{"compound": "m-HfO2(010) clad between W(110) electrode layers", "system": "added C atom (bonded to 3 W at 2.09 to 2.21 Å and 2 Hf at 2.23 to 2.38 Å; 1.4 Å outside the electrode's outer plane) at C on O's site (1.4 Å outside the electrode's outer plane) in a stack", "method": "DFT-r2SCAN", "remark": "one small model of the interface; atoms move off their sites", "carbon net charge from Bader partitioning of the ground-state density [e]": -1.78}
{"compound": "gallium nitride", "system": "defect pair of a manganese dopant on a gallium site and a fluorine interstitial defect (Mn_Ga–F_i), charge 0, spin 3/2, about Cs symmetry, nucleus: Mn with 1 F at 1.82 Å and 4 N at 1.92 to 2.02 Å, part of the defect and with the most spin", "method": "DFT-HSE06", "remark": "not checked against measurements; the sign means little, as η is near 1", "nuclear quadrupole coupling constant of ⁵⁵Mn [MHz]": -47.7, "EFG asymmetry parameter η": 0.95}
{"compound": "indium gallium zinc oxide", "space_group": "No. 160", "system": "iron dopant on a zinc site (Fe_Zn), ordered host, defect charge +1, spin moment 5 μB per defect, carrier scattering of phonons omitted, defect density 1E20/cm³, 300 K, single-mode RTA", "method": "r2SCAN + T-matrix and Boltzmann transport", "remark": "this method missed its lab check on dopants that give free carriers; the defect's scattering is probably a little low; leaves out scattering by the defect's spin or reorientation; the real, disordered material conducts heat much less well", "phonon mean free path at 50% cumulative thermal conductivity [nm]": 170}
{"compound": "amorphous In-Zn oxide (In:Zn = 1:2)", "system": "O atom (of a hydroxyl; neighbours Zn at 2.00 Å (which has 4 O), In at 2.17 Å (6 O), In at 2.24 Å (6 O); H at 1.020 Å; 1.02 Å from the defect) at interstitial H (charge +1; as a hydroxyl; nearest metals Zn at 2.3 Å, Zn at 2.4 Å, In at 2.4 Å, Zn at 2.4 Å and In at 2.8 Å), 1 eV broadening, energy scale calibrated to ZnO's measured peak", "method": "r2SCAN with a full core hole", "remark": "not checked against measurements; a learned potential made the glass", "O K-edge absorption cross section at the 1st of 2 peaks [Mb]": 0.76, "peak absorption cross section at the oxygen K edge (2nd peak out of 2) [Mb]": 1.62}
{"compound": "an N vacancy near the interface of Al2SiO5 on GaN(0001)", "system": "6.2 Å into the GaN from interface 2, the N face, (000-1), of GaN against Al2SiO5, total charge +1, reaction: the N vacancy + H2 → 2 H on its cations", "method": "DFT-HSE06", "remark": "one path at one site in one model; the H2 is bound to the site; not checked against measurements", "reverse energy barrier [eV]": 1.92}
{"compound": "monoclinic zirconia", "space_group": "No. 14", "system": "scandium dopant on a zirconium site (Sc_Zr), charge +1, spin 1, about C1 symmetry, nucleus: Sc with 7 O at 2.10 to 2.22 Å, part of the defect, 2.16 Å from the atom with the most spin", "method": "DFT-HSE06", "remark": "transition-metal guests' couplings missed their lab check; a lower, rearranged state exists", "isotropic ⁴⁵Sc hyperfine coupling constant A_iso [MHz]": -11.9, "anisotropic hyperfine constant b of ⁴⁵Sc (A∥ = a + 2b) [MHz]": 0.54}
{"compound": "amorphous Ga2O3 (a-Ga2O3)", "system": "O atom (bonded to 3 Ga; 2.62 Å from the defect) at an O vacancy holding two H (charge 0; as two H on metals; the missing O was bonded to 3 Ga; nearest metals Ga at 1.7 Å, Ga at 2.1 Å, Ga at 2.9 Å, Ga at 3.2 Å and Ga at 3.5 Å)", "method": "DFT-r2SCAN", "remark": "such values missed their lab check; a learned potential made the glass", "¹⁷O NMR quadrupolar coupling parameter C_Q [MHz]": 5.39, "EFG asymmetry parameter η": 0.33}
{"compound": "amorphous In-Ga-Zn oxide (In:Ga:Zn = 1:4:1)", "system": "O atom (bonded to 3 Ga; 3.74 Å from the defect) at an O vacancy holding two H (charge +2; as one H on metal and a hydroxyl; the missing O was bonded to 2 Ga and 1 Zn; nearest metals Ga at 1.9 Å, Ga at 2.2 Å, Zn at 2.6 Å, Ga at 3.0 Å and Ga at 3.6 Å)", "method": "DFT-r2SCAN", "remark": "such values missed their lab check; a learned potential made the glass", "¹⁷O NMR quadrupolar coupling parameter C_Q [MHz]": 5.28, "EFG asymmetry parameter η": 0.21}
{"compound": "Al2O3 on Si(001)", "system": "Al atom (bonded to 4 O at 1.69 to 1.82 Å; 3.3 Å from the defect's centre; 2.7 Å into the amorphous Al2O3 from the interface) at a Si dangling bond (backed by two Si and one O) with P in place of the Si (charge 0; 0.5 Å into the Si from the interface) in a stack", "method": "PBEsol ΔSCF on HSE06 geometries", "remark": "atoms' shifts narrowly missed their lab check; one small model of the interface; the frozen core made Al's shifts 12% off in test molecules", "Al 2p BE shift (reference: mean peak position inside the amorphous Al2O3, defect absent) [eV]": -0.93, "initial-state Al 2p CLS vs. the mean line of the defect-free a-Al2O3 interior [eV]": -0.78, "core-hole relaxation contribution to the Al 2p chemical shift vs. the defect-free a-Al2O3 interior average [eV]": -0.15}
{"compound": "Si–N bond cleavage in Si(NH2)3-N(SiH3)2 (a silicon nitride cluster model) by OH⁻ with N(CH3)4⁺ in aqueous solution", "system": "3 extra explicit H2O, [preassociated etchant] = 1 M, associative mechanism", "method": "ωB97M-V/C-PCM//B3LYP-D4", "remark": "this method missed its lab check; no saddle was found, so a constrained structure stands in for it", "Gibbs free energy change ΔG on going from the separated reactants to the second TS (Si–N scission) at 25 °C [kJ mol⁻¹]": 54.6}
{"compound": "a-InGaZnO (In:Ga:Zn = 2:1:3)", "system": "O atom (bonded to 1 Ga and 3 Zn; 3.19 Å from the defect) at an O vacancy holding one H (charge +1; as H on metal; the missing O was bonded to 2 In and 1 Ga; nearest metals In at 2.1 Å, In at 2.3 Å, Ga at 2.7 Å, Zn at 3.0 Å and Ga at 3.2 Å)", "method": "DFT-r2SCAN", "remark": "not checked against measurements; a learned potential made the glass; includes a lasting rearrangement of the glass; without the cell's charged background, about 0.2 eV higher per unit of positive charge; with the core hole its sign may differ", "initial-state oxygen 1s core-electron binding energy minus its mean value in the film without defects [eV]": 0.39, "initial-state O 1s core-level binding energy shift relative to the same atom in the defect-free structure [eV]": 0.11}
{"compound": "MgAl2O4 spinel", "space_group": "Fd-3m", "system": "Pb on Al's site", "method": "r2SCAN with HSE06 band edges", "remark": "this method missed its lab check", "highest stable charge state [e]": 1, "lowest stable net charge [e]": -1}